formula, space group, case, method, remark, result
GaPd3Pt12, #123, "V_{Pt}× (site 4 of 5), 32 atoms/cell", r2SCAN, -, DOS near E_F (about ±0.4 eV) 1.149 states/eV per atom
VMoSeTe3, #12, -, HSE06, -, DOS near E_F (about ±0.4 eV) 0.415 states/eV per atom
NbScP, #62, -, HSE06, -, DOS near E_F (about ±0.4 eV) 0.319 states/eV per atom
Cu3Au, #194, "V_{Au}×, 24 atoms/cell", HSEsol, -, DOS near E_F (about ±0.4 eV) 0.247 states/eV per atom
In5NAs3Sb, #160, "Si_{Sb}, 1-in-4 replacement", PBEsol, doubtful, DOS near E_F (about ±0.4 eV) 0.151 states/eV per atom
AuSrSi, #187, -, r²SCAN+SOC, doubtful, DOS near E_F (about ±0.4 eV) 0.480 states/eV per atom
NiV2Se6, C2/m, "Ti substituting for V, 1 in 6", r²SCAN+rVV10+SOC, -, DOS near E_F (about ±0.4 eV) 0.326 states/eV per atom
In4AgPd3Ba2, #21, "Cd_{In} (site 2 of 3), 1-in-12 replacement", BEEF-vdW, -, DOS near E_F (about ±0.4 eV) 0.592 states/eV per atom
HfZr2TaN4, P3m1, "neutral N vacancy (next to 3 Hf and 3 Zr), 32-atom cell", HSE06, -, DOS near E_F (about ±0.4 eV) 0.264 states/eV per atom
NiYbC2, #38, -, GAM, 4f moments left out, DOS near E_F (about ±0.4 eV) 0.171 states/eV per atom; largest local magnetic moment (spin contribution) 0.000 μ_B
NbVO4, #187, "Nb_{V}×, 24 atoms/cell", r²SCAN+D3(BJ), -, DOS near E_F (about ±0.4 eV) 0.473 states/eV per atom; near-E_F spin polarization -10.71 %; net spin magnetization integrated over the cell 3.733 μ_B; largest local magnetic moment (spin contribution) 1.079 μ_B
ZrFeAs2, #129, -, r2SCAN, -, DOS near E_F (about ±0.4 eV) 0.507 states/eV per atom
LaIrCoSi2, I-4m2, "neutral Si vacancy, 25-atom cell", HSEsol, -, DOS near E_F (about ±0.4 eV) 0.369 states/eV per atom
In4AuAgYb2, #38, -, AM05, -, DOS near E_F (about ±0.4 eV) 0.343 states/eV per atom
Ni4PtFe3, #139, "V_{Ni}×, 32 atoms/cell", r2SCAN, -, DOS near E_F (about ±0.4 eV) 0.585 states/eV per atom; near-E_F spin polarization -52.96 %; net spin magnetization integrated over the cell 49.49 μ_B; largest local magnetic moment (spin contribution) 3.204 μ_B
cubic NbBaO3, -, "Al_{Nb}, 1-in-7 replacement", r2SCAN, -, DOS near E_F (about ±0.4 eV) 0.218 states/eV per atom